Calculated properties

| compound | case | method | mean length of the bonds involved in the stretch [Å] |
|---|---|---|---|
| Q³ α-cristobalite SiO2(101) surface (4.9 SiOH nm⁻²) | band of the O-H stretch of OH bonded to Si (one mode per cell) at the reacting site before the step O-Ru(C5H5)* + HCOOH → O-Ru(O2CH)* + CpH (earlier: RuCp2 binds at O-H and loses Cp as CpH), cell area 1.6 nm² | rev-vdW-DF2 | 0.976 |